Simulation summary

* Pb2SeS3 [Fmm2]: DFT-LDA (remark: doubtful: the cell and its end members may not have kept one structure) energy of mixing ΔE_mix (reference states: PbSe2 and PbS2, both in space group I4/mcm) 16.37 meV/atom